Calculated properties

- As2MoNb (Imm2, orthorhombic): AM05 volume 16.4 Å³/atom